Computed values

Fe substituting for P in Mg2PN3 in Cmc21 (1 in 6) was studied in TM, where its total magnetization of the cell equals 3 μB and its highest spin moment of any atom equals 2.168 μB.

A Zn-on-Al substitution (site 2 of 2) in Al3Ga5Sb8 in Pm (site fraction 1/6) was studied in HSE06, where its theoretical largest E_g near the Fermi energy equals 0.822 eV and its theoretical HOMO-LUMO energy gap ΔE_HL equals 0.000 eV.

Within MEAM (force field), Al2Fe3 in Fdd2 is found to have a volume per atom of 12.6 A^3/atom.

Within r2SCAN, a Ga-on-Sn substitution (site 1 of 3) in Sn3Ge13 in Cm (site fraction 1/6) is found to have an a-axis lattice constant of 14.19 Å, a lattice parameter b of 8.245 Å, a unit cell dimension c of 7.137 Å, a mean distance between the dopant and its 4 nearest neighbours of 2.481 Å and a change in average atomic volume of -1.728 %.

Within PBEsol, the (001) surface of Ca2AgIn in Pmma (10.5 Å film) (remark: doubtful) is found to have a density of states within about 0.2 eV of the Fermi energy of 0.808 states/eV per atom.

Within r2SCAN, a neutral Mg interstitial in CaMg6Y2 in P-31m (54-atom cell) is found to have a maximum displacement of a host atom from its unrelaxed position of 1.579 Å.

Within HSE06, a Tl2YNaCl6(10-10) slab in R-3 (8.7-Å-thick slab) is found to have an average nearest-neighbor distance of 2.680 Å, a distance between the top and bottom atomic planes of the slab of 8.991 Å and a minimum nearest-neighbour distance of 2.484 Å.

GaMg8 in I4/mmm was studied in LDA, where its density of states within about 0.4 eV of the Fermi energy equals 0.399 states/eV per atom.

Within BEEF-vdW, the (010) surface of PtAg3 in C2/m (4.2 Å film) is found to have a workfunction of 4.62 eV.

Within vdW-DF-cx, a Co-on-Ir substitution (site 2 of 3) in Ir4FeY2P3 in C222 (site fraction 1/12) is found to have a density of states within about 0.4 eV of the Fermi energy of 0.445 states/eV per atom, a DOS spin polarization near E_F of 5.20 %, a total magnetization of the cell of 7.59 μB and a highest spin moment of any atom of 2.302 μB.

The neutral S vacancy (next to 1 Bi, 2 In and 1 Zn) in InBiZnS4 in Imma (supercell size: 28 atoms) was studied in HSE06, where its theoretical largest E_g near the Fermi energy equals 1.707 eV and its theoretical HOMO-LUMO energy gap ΔE_HL equals 1.707 eV.

Within r²SCAN+SOC, CuZr4As in P4/mcc is found to have a density of states within about 0.4 eV of the Fermi energy of 0.837 states/eV per atom.